Calculated properties

| Compound | Space group | Method | Result |
|---|---|---|---|
| KAgMnCl4 | P21/m | r²SCAN+U+rVV10 | electrons per atom (filled shells, Cl 3p) 5.6; band centre from the valence band top (filled shells, Cl 3p) -2.33 eV |
| Ba3Tb2O5Cl2 | I4/mmm | r²SCAN shifted to the HSE06 gap | refractive index at 589 nm (across c) 1.90; refractive index at 589 nm (along c) 1.91 |
| CoLa3Ge | P21/m, No. 11 | r²SCAN | mean Bader charge (La) 0.98 e; mean Bader charge (Co) -1.26 e; mean Bader charge (Ge) -1.69 e |
| FrCuF4 | P4/mbm | r²SCAN shifted to the HSE06 gap | refractive index at long wavelengths 1.77; electronic permittivity 3.13; refractive index at 589 nm 1.85; birefringence at long wavelengths 0.080; birefringence at 589 nm 0.138; Abbe number 11 |
| Ba2PdBi3 | Pmm2 | r²SCAN+rVV10 | permittivity at 633 nm (ε1) 1.6; permittivity at 633 nm (ε2) 16 |
| V2BiAcO8 | I-4m2, No. 119 | HSE06 | calculated band gap 4.57 eV |
| La3Cu7Zn2 | R-3m | r²SCAN | calculated band gap 0.00 eV |
| Sr2LaPd2 | P4/mbm | r²SCAN | volume 29.1 Å³ per atom |